Calculated properties

HSE06+D3(BJ) gives TaZrSTe3 (P3m1, #156) (under biaxial strain of -3% in the (0001) plane) (remark: doubtful) an E_strained − E_unstrained of 17.05 meV per atom. PBEsol+DMFT gives MnFe2Si (P42/mmc) a largest lasting magnetic moment of any d shell in the paramagnetic regime of 2.769 μB and a largest unscreened (instantaneous) d-shell local moment of 3.120 μB. r²SCAN predicts that monoclinic Cu2SiS3 has a directionally averaged hole effective mass (harmonic mean) of 0.716 m₀. r²SCAN predicts that tetragonal CsO2 (I4/mmm) (+2.4% biaxial strain in the (001) plane, other dimensions held) (remark: doubtful: the average over energy may be far from the value at the Fermi level itself, and can even change the other way) has a N(E) within ~0.2 eV of EF of 2.354 states/eV per atom. r²SCAN gives Pb7Ir2Ca (I4/mmm, #139) (in the CaIr2In7 lattice) an average distance from each atom to its closest neighbor of 2.861 Å and an avg. 1NN shell distance (Pb site) of 3.045 Å. BEEF-vdW predicts that Ni2PdPt2Fe2 (C2/m, #12) (+0.5% uniaxial deformation along [001]) has a magnetic moment per atom of 1.2 μ_B/atom. HSE gives 6H-SiC (P63mc) a calculated band gap Eg of 2.9 eV. When it is measured, the band gap is 3.02 eV (6H). GGA-PBEsol gives W3V (Immm, #71) (under biaxial strain of -1.6% in the (010) plane) a calculated band gap Eg of 0.0 eV. HSE06+BSE predicts that Xe (P6_3/mmc, #194) has a lowest direct exciton binding energy of 1.509 eV, a lowest bright exciton energy of 5.873 eV and a RI at 589 nm (incl. excitons) of 1.576. When Xe (solid, Fm-3m) is measured, the exciton binding energy is 1 eV (single crystal, n=1 Frenkel exciton) and the refractive index is 1.443 (at 546.1 nm, solid at the triple point). rVV10 gives C5H10N2NiO8 (P-1, #2) (under 2 GPa) a highest spin moment of any atom of 1.625 μB. r²SCAN predicts that Sn2MoZrS8 (C2/m, #12) (+2.4% uniaxial deformation along [100]) has an average volume per atom of 24 A^3/atom. r²SCAN predicts that GaCo4 (I4/m, #87) (under biaxial strain of -3.6% in the (001) plane) (remark: doubtful) has an orbital moment of the most magnetic element of 0.064 μB, an E_strained − E_unstrained of 21.73 meV per atom and a mean in-plane normal stress in the tension-positive convention of -9.699 GPa. r²SCAN predicts that RhFeCaP2 (F222, #22) (I-4m2 configuration) has a calculated band gap Eg of 0.0 eV. rSCAN gives Na2RbP (R3m, #160) (in the CsNa2P lattice) (remark: doubtful: the gap is so narrow that the bands may be crossed or inverted) a calculated minimum vertical band gap of 0.103 eV. N12 predicts that W3TaTe8 (P-6m2, #187) (remark: doubtful) has a N(E) within ~0.4 eV of EF of 0.304 states/eV per atom. HSE gives Mn2CaO3 (Cmmm, #65) a calculated band gap Eg of 0.0 eV. r²SCAN gives Ni4Pt3Ge4 (P3m1, #156) (+2.4% [0001] uniaxial strain, lateral dimensions fixed) a calculated band gap Eg of 0.0 eV. rev-vdW-DF2 gives LaSeCl (Pmmn, #59) (remark: without LO-TO splitting) a highest optical phonon frequency at Γ of 196 cm^-1. GGA-PBEsol predicts that SbAlF6 (R-3, #148) has a formation enthalpy of -2.9 eV atom⁻¹. GGA-PBEsol gives Cu4Al3 (I4/mmm, #139) (-1% uniaxial deformation along [001]) an average volume per atom of 13 A^3/atom. HSE gives MgPb5SeTe5 (P3m1, #156) a formation enthalpy of -0.6 eV atom⁻¹. GGA-PBEsol gives FeCrSr4O6 (C2/m, #12) (-0.8% uniaxial deformation along [001]) (remark: doubtful) an average volume per atom of 14 A^3/atom. GGA-PBEsol gives ordered Mg0.8Zn0.2S (R3m, #160) (+0.75% uniaxial deformation along [11-20]) a directionally averaged hole effective mass (harmonic mean) of 0.663 m₀, an E_strained − E_unstrained of 0.214 meV per atom and a uniaxial stress (+ tensile, − compressive) of 0.426 GPa. rMS-RPBEl predicts that SnIn2Au4 (R-3m, #166) has a N(E) within ~0.2 eV of EF of 0.308 states/eV per atom.